First-principles data

At the r2SCAN+rVV10//rev-vdW-DF2 level, the reaction AlH3(N(CH3)3)* → AlH3* + N(CH3)3* on Al-terminated γ-TiAl(110) precovered with 3.7 CH3CH(CH3)O per nm² (1.37 nm² cell) (remark: the same calculation in rev-vdW-DF2 missed its lab check on clean surfaces' barriers; the layer rearranges into a higher form than its reference, and a lower one may exist; the search may have missed a lower arrangement of the layer; the barrier may be far too high, as the top wasn't joined to the reactant; no saddle, as the path falls straight to the products; the slab's lower magnetic state isn't used) shows an energy of the proposed path's top relative to the gas-phase reactant of 0.11 eV.